First-principles data

Crystal & Space group & Case & Functional & Remark & Result \\
\hline
6-atom Co cluster on the bare, p(2×2)-reconstructed Si(100) surface with buckled dimers & - & lowest-energy isomer identified, without surface reaction & r²SCAN+rVV10 & this method missed its lab check; an atom lies within the surface; a larger cell may hold a lower, longer shape; rests on an intact structure that is metastable against reacting with the surface; its magnetic state differs between methods; the reference is hcp Co, though this method puts fcc lower & E$_{form}$ per atom (vs. bulk metal) 0.54 eV \\
A-type lanthanum oxide & - & nearest-neighbor O$_{i}$–Hf$_{La}$ pair, charge 0, spin 1/2, about Cs symmetry, nucleus: Hf with 5 O at 2.00 to 2.11 Å, part of the defect, 3.32 Å from the atom with the most spin & HSE06 & this charge is never the stable one; the isotropic part lacks core polarization & smallest-magnitude principal value of the ¹⁷⁷Hf hyperfine tensor -5.04 MHz; principal component of A(¹⁷⁷Hf) with the second-largest magnitude -10.2 MHz; principal component of A(¹⁷⁷Hf) with the largest absolute value -11.0 MHz \\
Si-Si bond of SiH(OH)-Si on an edge of an H-terminated ten-atom silicon cluster (a (100) surface model), oxidized by H$_2$O$_2$ in the presence of HCl in water & - & stepwise oxidation mechanism, with 3 additional explicit waters, etchant as a preformed complex at 1 M & ωB97M-V/SMD//B3LYP-D4 & this method missed its lab check & ΔG(separated reactants → reactant complex) at 25 °C 19.7 kJ mol⁻¹; free energy ΔG of the reaction intermediate referenced to infinitely separated reactants (adduct, 25 °C) 46.5 kJ mol⁻¹; free energy of the second transition state (formation of the Si-O bond, cleavage of the Si-Si and O-O bonds and 2 hydrogen transfers) with respect to the isolated reactants at 25 °C 101.5 kJ mol⁻¹; Gibbs energy ΔG of the post-reactive complex relative to the reactants at infinite separation (25 °C) -494.2 kJ mol⁻¹ \\
an O vacancy with added NH near the interface of amorphous Al2O3 on ZnO(11-20) & - & 0.5 Å into the amorphous Al2O3 from interface 1 & HSE06 & one site in one model; not checked against measurements & NH binding energy (positive = bound) vs. the free radical, charge state 0 before and after 5.94 eV \\
reaction Al(CH3CH(CH2)CH3)3(g) + Ru(EtCp)2(g) → RuAl(s) + 7/4 EtCpH(g) + 3 CH3C(CH2)CH3(g) + 7/8 C2H4(g) & - & EtCpH: 1-ethylcyclopentadiene & RPBE//rev-vdW-DF2 & this method missed its lab check, putting depositions too far uphill & reaction energy from total electronic energies 0.15 eV; Gibbs free energy change at 200 °C for gaseous reactants and products each at 1 bar -3.08 eV; Gibbs free energy change at 300 °C for gaseous reactants and products each at 1 bar -3.69 eV; Gibbs free energy change at 400 °C for gaseous reactants and products each at 1 bar -4.31 eV \\
amorphous Ga-Zn oxide (Ga:Zn = 1:2) & - & mean spectrum of 8 random O atoms, defect-free, quenched sample 4, 1 eV broadening, energy scale calibrated to ZnO's measured peak & r²SCAN with half a core hole & not checked against measurements; a learned potential made the glass & absorption cross-section at the only O K-edge peak 1.04 Mb \\
O$_2$ adsorbate on a clean IrO$_2$(110) substrate & - & molecular adsorption, coverage 0.83 nm⁻² & rev-vdW-DF2 & the thin slab distorts & length of the shortest adsorbate-to-surface O-Ir bond 1.99 angstrom \\
wurtzite aluminum nitride & No. 186 & nearest-neighbor Zr$_{Al}$–Y$_{Al}$ pair, charge -1, spin 1, about Cs symmetry, nucleus: Al with 4 N at 1.86 to 1.89 Å, 2.91 Å from the atom with the most spin, mean of 2 alike & r²SCAN on HSE06 geometries & sensitive to the k-mesh; the isotropic part lacks core polarization & isotropic component of the aluminum-27 hyperfine interaction 2.55 MHz; axial part b of the aluminum-27 hyperfine interaction (A∥ = A$_{iso}$ + 2b) 0.93 MHz \\
cubic yttrium oxide & No. 206 & nearest-neighbor Si$_{Y}$–F$_{O}$ pair, charge -1, C1 symmetry, local vibrational mode: the highest of 2, mainly a stretch of O-Si & PBEsol at r²SCAN's lattice & its lab check passed, but had no case like this & vibrational frequency in the harmonic approximation 714 1/cm \\
amorphous In-Zn mixed oxide with a molar In-to-Zn ratio of 1:2 & - & In atom (neighbours O at 2.11, 2.11, 2.14, 2.15 and 2.28 Å; nearest metal Zn at 3.05 Å; 2.43 Å from the defect) at an O vacancy (charge +2; the missing O was bonded to 2 In and 2 Zn; nearest metals In at 2.4 Å, In at 2.4 Å, Zn at 2.5 Å, Zn at 2.5 Å and Zn at 2.8 Å) & r2SCAN & such values missed their lab check, which had only other elements; a learned potential made the glass; includes a lasting rearrangement of the glass & QCC C_Q for In-115 309 MHz; quadrupole asymmetry parameter η 0.10 \\
cubic Sc2O3 & Ia-3 & F on O's site next to F on O's site, charge 0 & r2SCAN & - & O Bader charge (one atom, 4.0 Å from the defect center) -1.38 e; O Bader charge (one atom, 4.1 Å from the defect center) -1.40 e; O Bader charge (one atom, 4.5 Å from the defect center) -1.38 e; Sc Bader charge (one atom, 4.8 Å from the defect center) 2.07 e \\
Ge_3≡Ge• + NH$_2$ near the Al$_2$O$_3$/Ge(001) interface & - & 0.5 Å deep in Ge, interface 2, bottom Ge(001)/Al$_2$O$_3$ interface & HISS & one site in one model; the site was built around H, so may be tight; a lower structure may be missing; its depth differs with its charge; not checked against measurements & passivation reaction energy (negative = exothermic) with N$_2$ and H$_2$ molecules as reservoirs, E$_F$ at mid-gap of Ge -1.36 eV; reaction energy ΔE of defect + NH$_3$ → passivated defect + 1/2 H$_2$ (Fermi level at Ge midgap, negative when exothermic) -0.14 eV \\
InGaZnO$_4$ in a low-density amorphous state at 5.24 g/cm³ & - & O atom (bonded to 3 In; 3.52 Å from the defect) at an O vacancy with one H 4.2 Å away (charge -1; as H on metal; the missing O was bonded to 2 In and 1 Zn; the metals nearest to the vacant site are In at 1.6 Å, In at 1.8 Å, Zn at 2.2 Å, Zn at 2.6 Å and In at 3.4 Å) & r2SCAN & such values missed their lab check; a learned potential made the glass; metals trap two of the electrons, and in HSE06 such forms are almost never as stable as charge +1; the sign means little, as η is near 1 & nuclear quadrupole coupling constant C_Q of ¹⁷O 1.96 MHz; quadrupole asymmetry parameter η 0.91 \\
amorphous indium gallium zinc oxide with an atomic ratio of In:Ga:Zn = 2:3:1 & - & O atom (bonded to 4 In; 2.98 Å from the defect) at an O vacancy (charge +2; the missing O was bonded to 1 In and 2 Ga; nearest metals Ga at 2.0 Å, In at 2.0 Å, Ga at 3.0 Å, Ga at 3.1 Å and Ga at 3.5 Å) & r2SCAN & not checked against measurements; a learned potential made the glass; without the cell's charged background, about 0.2 eV higher per unit of positive charge; with the core hole its sign may differ & O 1s binding energy shift without final-state effects, relative to the O average in the defect-free film 0.32 eV; O 1s binding energy shift in the initial-state approximation, relative to the same atom without the defect 0.26 eV \\
ordered Ga$_{0.25}$Al$_{0.75}$P & No. 215 & point defect Cl$_{P}$, atomically ordered alloy & r2SCAN & - & nearest-neighbour Cl–Al distance, charge state +1 2.46 angstrom; Cl off-site displacement, q = +1 0.19 angstrom; nearest-neighbour Cl–Al distance, charge state 0 2.31 angstrom; Cl off-site displacement, q = 0 0.94 angstrom \\
BH$_3$(a) → BH$_2$(a) + H(a) on the Ru(0001) surface with a preadsorbed boron density of 23.6 atoms/nm² & - & lateral cell area: 1.02 nm² & RPBE//rev-vdW-DF2 & the layer has a lower arrangement that the search missed; the saddle has no imaginary mode on a rigid slab; counts from the reactant's rearranged layer; the top may be too high, as its layer is in a higher form than the reactant's; the search may have missed a lower arrangement of the layer & TS energy vs. gas-phase reactant -1.26 eV; coverage-induced shift of the transition-state energy from its clean-surface value, both relative to the gas phase 0.78 eV \\
amorphous In-Zn mixed oxide with a molar In-to-Zn ratio of 1:5 & - & Zn atom (bonded to 4 O at 1.96 to 2.01 Å), defect-free quenched configuration #6 & r2SCAN & such values missed their lab check; a learned potential made the glass & nuclear quadrupole coupling constant C_Q of ⁶⁷Zn 14.2 MHz; quadrupole asymmetry parameter η 0.52 \\
fluorinated anatase TiO$_2$(101), with 10.3 F per nm² & - & reaction Ti* + 4 F* + 2 H(Me2amd)(g) → Ti vacancy + TiF2(Me2amd)2(g) + 2 HF(g) (Me2amd = N,N'-dimethylacetamidinate) at a top Ti atom (originally bonded to 4 O and 2 F), A = 1.16 nm² per surface cell & HSE06-D3(BJ)//r²SCAN+rVV10 & r2SCAN+rVV10 missed its lab check on which materials etch & net reaction energy per atom removed 4.51 eV \\
step Al(N,N'-dimethylacetamidinate)(C$_2$H$_5$)$_2$* → Al(C$_2$H$_5$)$_2$* + N,N'-dimethylacetamidinate* on Al-terminated NiAl(100) & - & Me-amd: N,N'-dimethylacetamidinate & r²SCAN+rVV10//rev-vdW-DF2 & the same calculation in rev-vdW-DF2 missed its lab check; a bond is so stretched that an adsorbate may be little more than its pieces & forward barrier E$_a$,fwd, referenced to the adsorbed reactant 0.88 eV \\
clean (110) surface of copper & - & one impact of a neutral 25 eV Ar atom, perpendicular impact on a slab at 0 K, lateral offsets of 1.25 Å from an uppermost Cu and 1.01 Å from Cu lying 1.1 Å below the top, depth positive below the highest host atom & r²SCAN molecular dynamics & one trajectory, not a mean & ΔE$_{pot}$ at 174.7 fs 10.99 eV \\
ordered In$_{0.25}$Al$_{0.75}$As & No. 215 & point defect Cu$_{Al}$, atomically ordered alloy & r2SCAN & the spin is unsure & unpaired-spin count for q = -1 1; unpaired-spin count for q = -2 0.0 \\
Rh(EtCp) adsorbed on Rh(100) & - & - & optB88-vdW//rev-vdW-DF2 & the same calculation in rev-vdW-DF2 missed its lab check & E$_{form}$ (ref. Rh(s), CH$_4$(g), H$_2$(g)) 5.24 eV \\
rutile germanium dioxide & No. 136 & nearest-neighbor V$_{O}$–Ga$_{Ge}$ pair, charge 0, spin 1/2, about Cs symmetry, nucleus: Ga with 5 O at 1.86 to 1.95 Å, part of the defect, 2.95 Å from the atom with the most spin & HSE06 & this charge is never the stable one; the isotropic part lacks core polarization & isotropic hyperfine parameter a(⁶⁹Ga) 156 MHz; anisotropic part (A∥ − a$_{iso}$)/2 of the ⁶⁹Ga hyperfine interaction 9.63 MHz \\
cubic indium oxide & - & point defect Zn$_{In}$, indium site having 6 oxygen neighbours, mean distance 2.19 Å, excess of spin-up over spin-down worth 1 μB at charge 0 and 0 μB at charge -1, charge 0 relaxed to a metastable form & DD-r²SCAN & the same atoms are lower as another defect; the host also self-traps holes; such values missed their lab check & vertical luminescence energy for valence-band hole capture, initial defect charge -1 0.57 eV; vertical optical transition energy for hole ionization at q = 0 2.67 eV \\
gaseous TiF4(NMe3) & - & name: tetrafluoro(trimethylamine)titanium & G0W0@ωB97X-D3(BJ)//ωB97X-D3(BJ) & not checked against measurements & ionization energy of occupied level 13, counted from the highest, degenerate levels grouped 20.9 eV; ionization energy of occupied level 14, counted from the highest, degenerate levels grouped 23.9 eV; ionization energy of occupied level 15, counted from the highest, degenerate levels grouped 29.8 eV; ionization energy of occupied level 16, counted from the highest, degenerate levels grouped 35.4 eV; ionization energy of occupied level 17, counted from the highest, degenerate levels grouped 35.9 eV \\
Cl-terminated Si$_{0.5}$Ge$_{0.5}$(100)-(2×1) (one Cl per dimer atom) & - & reacted XeF2 (split into Xe (with no bond to the surface), F (on Ge and Si) and F (on Si)), 0.82 nm⁻² coverage & r²SCAN on r²SCAN+rVV10 geometries & one random arrangement of the alloy; other products may be lower & ΔE$_{vac}$ relative to the adsorbate-free surface 0.02 eV \\
Al$_3$Ni$_2$ & No. 164 & freestanding nanowire (growth direction [2$\bar{1}$$\bar{1}$0], diameter 0.46 nm), periodic Al$_3$Ni$_2$ cell of 5 atoms, current parallel to the wire, at 300 K & PBEsol on rescaled r²SCAN geometries & not checked against measurements & ballistic conductance G$_b$ 3.00 G₀; area-normalized ballistic conductance 1.38 ×10¹⁵ S/m²; per-area ballistic conductance ratio (G/A)/(G/A)_bulk 2.31; conductivity relative to bulk at the same constant relaxation time 2.64 \\
vitreous Al$_2$SiO$_5$ & - & reaction Al-O + NH3 → Al-NH2 + H-O of one molecule with one Al-O bond, search over bonds of this kind, lowest result & rev-vdW-DF2 on r²SCAN+rVV10 geometries & barely checked against measurements; a learned potential made the glass; probably about 0.2 eV too low, to judge by coupled cluster on molecules; the search is unsure in glasses with a metal; the attacked bond doesn't fully break & transition state energy E$_{TS}$ (referenced to the free gas and pristine glass) -0.28 eV \\
polar orthorhombic hafnium oxide & No. 29 & nearest-neighbor V$_{O}$–Mg$_{Hf}$ pair, charge +1, spin 1/2, on the O site with 3 Hf at a mean 2.10 Å, about C1 symmetry, nucleus: Mg with 6 O at 2.05 to 2.27 Å, part of the defect, 2.24 Å from the atom with the most spin & HSE06 & this charge is never the stable one; the electron may be partly the host's own & ²⁵Mg quadrupolar coupling constant C$_Q$ -9.34 MHz; η 0.52; net unpaired spin inside the atomic Voronoi polyhedron -0.003 electrons; s-orbital spin population in the atom's PAW sphere -0.001 electrons; integrated p spin density inside the atomic PAW sphere -0.001 electrons \\
hydroxylated α-Al$_2$O$_3$(0001) surface with 15.3 bridging OH groups per nm² & - & those unreacted O-H bonds that were held in place (16 per cell) around the step O-H* + Si(nPr)Cl3 → O-Si(nPr)Cl2* + HCl, A$_{cell}$ = 1.4 nm² & finite-field PBEsol & not checked against measurements; the product may have lower forms; each bond is taken as a local mode & combined infrared band strength of their stretches following the step, for polarisation normal to the surface 105 km/mol \\
clean Ge(100)-p(2×2) with buckled dimers & - & band of the Hf-N stretch of N bonded to two C and Hf (mixed with the rock of CH3 bonded to N; symmetric N-C stretch of CH3 bonded to N; one mode per cell) at the reacting site after the step Hf(NMe2)4 → Hf(NMe2)3* + NMe2*, A$_{cell}$ = 1.3 nm² & PBEsol & another conformer than in r2SCAN+rVV10; the product may have lower forms & average length of the stretching bonds 1.997 angstrom \\
inward diffusion of F at the N-terminated ε-TaN(10-11) surface & - & the most weakly bound atom of an adsorbed layer of 4.8 F atoms/nm² (4 per cell), with the others left on the surface, from its most stable site on the surface to that up to 2.15 Å deep & RPBE on rescaled rev-vdW-DF2 geometries & not checked against measurements; the saddle leads to a state with a displaced host atom & overall ΔE‡ (no ZPE correction) 4.27 eV \\